{"formula": "amorphous InGaZnO4 of low density (5.24 g/cm³)", "case": "O atom (bonded to 3 In and 1 Zn at 2.08 to 2.27 Å), defect-free, quenched sample 6", "xc": "LAK on r2SCAN geometries", "remark": "such values missed their lab check; a learned potential made the glass", "NQCC C_Q for ¹⁷O [MHz]": -2.15}